Computed values

- (11-20)-oriented zinc silicon nitride surface [No. 166], 8.5 Å film: HSE06@PBE calculated band gap 2.6 eV